DFT results

1. InBSb2 (space group P3m1): DFT (PBE) electronic DOS in a window of about ±0.2 eV centered on the Fermi energy 0.245 states/eV per atom, average band velocity magnitude at EF 4.462 10⁵ m/s, G_VRH 21.17 GPa, Young's modulus (Voigt–Reuss–Hill average) 55.53 GPa, elastic stiffness constant C11 66.43 GPa, elastic stiffness constant C12 30.80 GPa